{"formula": "ZrTa4C5", "sg": "R-3m", "case": "Hf substituting for Zr, 1 in 4", "xc": "r²SCAN", "remark": "doubtful: two programs disagree under PBEsol", "substitutional energy [eV]": -0.22}
{"formula": "NaLi3B4O8", "sg": "P1", "xc": "GGA-PBEsol", "theoretical density [g cm⁻³]": 2.139, "avg. NN distance r_NN [angstrom]": 1.518, "cell parameter a [angstrom]": 4.401, "b lattice parameter [angstrom]": 5.723, "unit-cell parameter c [angstrom]": 6.903, "average distance between Li and its 4 nearest neighbours [angstrom]": 2.011}
{"formula": "ordered Sn0.2Si0.8C", "sg": "R3m", "case": "neutral Li(i) defect, relative to the pure elements, supercell of 30 atoms", "xc": "GGA-PBEsol", "remark": "doubtful: it includes the strain energy of another functional's geometry", "formation energy E_f [eV]": 1.96}
{"formula": "PtCo5", "sg": "P2/m", "xc": "PET-OMat-S (machine-learned potential)", "bulk modulus K [GPa]": 169}